clean, dimerized Si$_{0.5}$Ge$_{0.5}$(100) with p(2x2) dimer buckling, surface Ge atom (bonded to 2 Si and Ge, and to Si of the adsorbate; 0.4 Å below the adsorbate-free surface's top heavy atom) beside reacted trisilylamine (split into SiH3 (on Ge) and H6NSi2 (on Si)), coverage 0.82 per nm² by r2SCAN ΔSCF on r2SCAN+rVV10 geometries (remark: its lab check passed, but had no case like this; one random arrangement of the alloy; a 3p hole stands in for the 3d one; other products may be lower) => core-level Ge 3d5/2 binding energy (from the vacuum level of the adsorbate-free surface, calibrated to one measured line) 33.99 eV, core-level Ge 3d5/2 binding-energy shift (relative to the substrate's own line) 0.08 eV, initial-state part of the Ge 3d5/2 shift (relative to the substrate's own line) -0.01 eV, final-state (screening) part of the Ge 3d5/2 shift (relative to the substrate's own line) 0.09 eV
bare Ge(100) in the p(2×2) buckled-dimer reconstruction, surface Ge atom (bonded to 3 Ge, and to O of the adsorbate; 0.6 Å below the adsorbate-free surface's top heavy atom; one of 2 alike) beside intact adsorbed O3, coverage 0.78 per nm² by r2SCAN ΔSCF on r2SCAN+rVV10 geometries (remark: a 3p hole stands in for the 3d one; at best metastable, as a reacted form is lower) => core-level Ge 3d5/2 binding energy (from the vacuum level of the adsorbate-free surface, calibrated to one measured line) 33.99 eV, core-level Ge 3d5/2 binding-energy shift (relative to the substrate's own line) 0.19 eV, initial-state part of the Ge 3d5/2 shift (relative to the substrate's own line) -0.04 eV, final-state (screening) part of the Ge 3d5/2 shift (relative to the substrate's own line) 0.23 eV